{"formula": "melt-quenched amorphous InGaZnO4 (quench rate 270 K/ps)", "case": "O atom (neighbours Ga at 1.92 Å (which has 6 O), In at 2.05 Å (5 O), Zn at 2.10 Å (5 O), In at 2.34 Å (5 O); 3.54 Å from the defect) at an O vacancy (charge +1; the missing O was bonded to 3 In and 1 Ga; nearest metals In at 2.1 Å, In at 2.3 Å, Ga at 2.7 Å, In at 2.8 Å and In at 3.6 Å)", "xc": "HSE06 on r2SCAN geometries", "remark": "a learned potential made the glass; it may ionize in a larger cell; this form is never the stable one in HSE06", "net s spin on the atom (in its PAW sphere) [electrons]": 0.006, "net p spin on the atom (in its PAW sphere) [electrons]": 0.039}